Cs₂Bi₂V₂MoO₁₂ [Cc, #9]; r2SCAN meta-GGA; formation energy: -2.2 eV per atom
ordered Mg₀.₂₅Zn₁.₇₅PdO₃ [P4̄m2, #115]; r2SCAN meta-GGA; formation energy: -1.4 eV per atom
Zn₅Ga₁₂O₂N₁₄(010) slab [Pm, #6]; r2SCAN meta-GGA; surface energy: 1.6 J/m²
BeGa₄S₇(010) slab [Imm2, #44]; r2SCAN meta-GGA; surface energy: 0.5 J/m²
AgCuHgZnBr₆ [C2, #5]; r2SCAN+rVV10; change of the mean refractive index with pressure: 38.51 10⁻³ per GPa; largest stress-optic coefficient: 134.9 per TPa; largest acousto-optic figure of merit for longitudinal sound: 94.87 10⁻¹⁵ s³/kg; largest Brillouin figure n⁷p²/ρv: 1412.7 10⁻⁹ m² s/kg
Re2RuOs [P-6m2]; r2SCAN meta-GGA; bulk modulus: 390 GPa
RuBO₃ [R3̄c, #167]; r2SCAN meta-GGA; volume: 9 Å³ per atom
Zr₅Al₃C₇ [P3m1, #156]; phonons alone in PBEsol, at 300 K; mean free path of electrons at 300 K: 17.0 nm
MgVSiO4 [Pnma]; Boltzmann equation in r2SCAN+U (remark: without scattering by spins); ratio of the best direction's lattice thermal conductivity to the worst's at 300 K by the Boltzmann equation in r2SCAN+U: 2.04; lattice thermal conductivity in its worst direction at 300 K by the Boltzmann equation in r2SCAN+U: 7.65 W/(m K); mean lattice thermal conductivity in r2SCAN+U at 300 K: 11.8 W/(m K)
Ce₃Be₃Cr₂O₁₂ [Ia3̄d, #230]; r2SCAN+U; net magnetic moment: 0.3 μB per atom
TbTe [Fm3̄m, #225]; r2SCAN+rVV10; bulk modulus: 72 GPa
TlErSe₂ [R3̄m, #166]; r2SCAN+rVV10; formation energy: -1.6 eV per atom
ZrTi₃N₃ [R3m, #160]; linear response in r2SCAN; electron-phonon coupling λ: 0.53
ordered Mg₀.₇₅Hg₀.₂₅Po [Pmn2₁, #31]; r2SCAN+rVV10; shear modulus: 10 GPa; Young's modulus: 27 GPa
KBeP [Pnma], temperature: 300; Boltzmann equation in PET-MAD, on a structure that the potential relaxed and DFT didn't; share of the lattice thermal conductivity that is tunnelling between modes at 300 K by the Boltzmann equation in a learned potential: 4.00 %; share of the heat-carrying phonons' scattering that is by four-phonon collisions at 300 K by the Boltzmann equation in a learned potential: 21.0 %; free path beyond which half of the heat is carried at 300 K by the Boltzmann equation in a learned potential: 8.8 nm; lattice thermal conductivity along a at 300 K by the Boltzmann equation in a learned potential: 1.21 W/(m K); lattice thermal conductivity along b at 300 K by the Boltzmann equation in a learned potential: 9.98 W/(m K); lattice thermal conductivity along c at 300 K by the Boltzmann equation in a learned potential: 1.24 W/(m K)
Nb₇Si₂N₁₀ [P6₃/mmc, #194]; r2SCAN meta-GGA; formation energy: -1.3 eV per atom
Cs₂NiO₄ [Pnma, #62], temperature: 600, bands: hse06, carriers: holes, doping: 19; AMSET without the carriers' screening of phonons (r2SCAN's bands fitted to HSE06's, with spin-orbit coupling); mobility of holes at 600 K by AMSET: 0.0 cm²/(V s); mobility of holes at 600 K by AMSET along the second-best axis: 0.0 cm²/(V s); share of polar phonons in the pure crystal's scattering of holes at 600 K: 99 %; rate at which polar phonons scatter holes in the pure crystal at 600 K: 1987.6 per ps; mobility with 10¹⁹ holes per cm³ at 600 K by AMSET: 0.0 cm²/(V s); conductivity with 10¹⁹ holes per cm³ at 600 K by AMSET: 0.00 S/cm
Ca3WO6 [R3], temperature: 300; Boltzmann equation in r2SCAN+U; mean lattice thermal conductivity in r2SCAN+U at 300 K: 4.78 W/(m K); lattice thermal conductivity in its worst direction at 300 K by the Boltzmann equation in r2SCAN+U: 4.01 W/(m K); ratio of the best direction's lattice thermal conductivity to the worst's at 300 K by the Boltzmann equation in r2SCAN+U: 1.29; mean width of the phonons, as a share of their frequency, in r2SCAN+U at 300 K: 2.6 %; share of the lattice thermal conductivity that is tunnelling between modes at 300 K by the Boltzmann equation in r2SCAN+U: 7.46 %
AgI-IV, carriers: both; full matrix elements in PBEsol, on HSE06's bands; electron mobility from full matrix elements: 130 cm²/(V s); hole mobility from full matrix elements: 46 cm²/(V s)
Bi₅Ge₂O₁₂ [C2/m, #12]; r2SCAN meta-GGA (remark: the magnetic order is undecided); largest atomic moment: 0.14 μB; magnetisation: 0.04 T; size of the spin polarisation at Fermi level: 3 %; lead of parallel spins over the best other order: 1 meV per magnetic atom
MgGa₁₁Nb₃O₂₄ [Cm, #8]; r2SCAN meta-GGA; static dielectric constant: 17
SiSF₈(201) slab [P4̄, #81]; r2SCAN+rVV10; surface energy: 0.0 J/m²
ZnB₄N₄ [P3̄m1, #164]; r2SCAN+rVV10, for the best-conducting or the mean polarisation; photon energy at which transitions between bands give an ε2 of 1 for the best-conducting or the mean polarisation: 0.38 eV; energy of the lowest plasmon for the best-conducting or the mean polarisation: 1.59 eV
Lu₃Au₃Sb₄ [I4̄3d, #220]; r2SCAN meta-GGA; calculated band gap: 0.8 eV